Calculated properties

At the HSE06 level, an H-decorated N dangling bond with two Si neighbours near the interface of Si3N4 on the polar surfaces of Al0.25Ga0.75N (within amorphous Si3N4, 5.3 Å from interface 1 (Al0.25Ga0.75N (0001), metal face, against Si3N4)) (remark: one site in one model; a lower structure may be missing; a form with H as a separate proton is probably lower; not checked against measurements) shows a hydrogen binding energy relative to the interstitial 5.7 Å inside amorphous Si3N4, with the Fermi level at the Al0.25Ga0.75N valence band maximum (positive if bound) of -1.92 eV.